Computed values

| Compound | Symmetry | Case | Theory | Remark | Result |
|---|---|---|---|---|---|
| Nb<sub>3</sub>Al<sub>2</sub>C | P4<sub>1</sub>32 | (001) surface plane, 5.3 Å film | DFT (LDA) | - | calculated E<sub>gap</sub> 0.00 eV |
| Ba<sub>2</sub>CdSb<sub>2</sub> | Cmc2<sub>1</sub> | (100) surface plane, 7.3 Å film | DFT-HSE06 | - | E<sub>vac</sub> − E<sub>CBM</sub> 2.95 eV |
| Au<sub>5</sub>Ag<sub>4</sub>Zn<sub>4</sub> | P-1 | neutral silver monovacancy, 26-atom cell | DFT-r2SCAN | doubtful | electronic DOS in a window of about ±0.4 eV centered on the Fermi energy 0.299 states/eV per atom |
| Co2CuAl2 | I4/mmm | (110) surface, 4.0 Å film | DFT-r2SCAN | doubtful: it includes the strain energy of another functional's geometry | surface energy σ 1.67 J m-2 |